r²SCAN run on Y-Mg-Cu compound Y3Mg2Cu3 (space group P63/mcm) finished: g(EF) = 0.68 per eV per atom
r²SCAN run on yttrium copper germanide (Y2CuGe) (space group P21/m) finished: g(EF) = 0.49 per eV per atom
r²SCAN run on Y-Zn-Ga compound Y3ZnGa3 (space group C2/m) finished: g(EF) = 0.42 per eV per atom
r²SCAN run on YSc2PtAu2In3 (space group Amm2) finished: g(EF) = 0.43 per eV per atom
r²SCAN run on Y-Mg-Zn compound Y2MgZn6 (space group P-3m1) finished: g(EF) = 0.66 per eV per atom
r²SCAN run on In-Sn compound InSn3 (space group P-6m2) finished: g(EF) = 0.54 per eV per atom
r²SCAN run on Cr-Ir compound Cr3Ir (space group Pm-3n) finished: g(EF) = 0.94 per eV per atom
r2SCAN+rVV10 run on thallium tantalum selenide (Tl5TaSe6) (space group C2/m) finished: g(EF) = 0.25 per eV per atom
r2SCAN+rVV10 run on cobalt palladium tantalum selenide (Co2PdTa4Se12) (space group C2/m) finished: g(EF) = 0.054 per eV per atom
r²SCAN run on Ca3PdPt6B2 (space group R-3m) finished: g(EF) = 0.18 per eV per atom
r²SCAN run on Mg2Rh4AlSn (space group P4/mmm) finished: g(EF) = 0.19 per eV per atom
r²SCAN run on Gd-Co-In compound GdCo2In (space group Pmma) finished: g(EF) = 0.60 per eV per atom
r²SCAN run on Bi2ScO6 (space group P321) finished: g(EF) = 0.22 per eV per atom
r²SCAN run on Mg-Ag-Ga compound Mg4AgGa2 (space group Cmmm) finished: g(EF) = 0.30 per eV per atom
r²SCAN run on erbium ruthenium germanide (Er2Ru3Ge5) (space group Ibam) finished: g(EF) = 0.14 per eV per atom
r2SCAN+rVV10 run on silver magnesium telluride (AgMgTe2) (space group Amm2) finished: g(EF) = 0.39 per eV per atom
r²SCAN run on Sc-Ir-Ga compound ScIrGa2 (space group P21/m) finished: g(EF) = 0.55 per eV per atom
r²SCAN run on Pd-In-Sn compound Pd2InSn (space group Imma) finished: g(EF) = 0.28 per eV per atom
r²SCAN run on Ba-Mg-Pd compound Ba2MgPd2 (space group C2/m) finished: g(EF) = 0.49 per eV per atom
r2SCAN+rVV10 run on rubidium manganese uranium selenide (Rb2Mn2USe6) (space group C2/m) finished: g(EF) = 0.21 per eV per atom
r²SCAN run on dysprosium nickel indium germanide (Dy4Ni2InGe4) (space group C2/m) finished: g(EF) = 0.29 per eV per atom
r²SCAN run on SrZn2In (space group Pmma) finished: g(EF) = 0.42 per eV per atom
r²SCAN run on Sc-Ni-Rh-Au compound Sc4Ni2RhAu (space group R-3m) finished: g(EF) = 0.62 per eV per atom
r2SCAN+rVV10 run on La6Bi3SbSe2 (space group C2/m) finished: g(EF) = 0.38 per eV per atom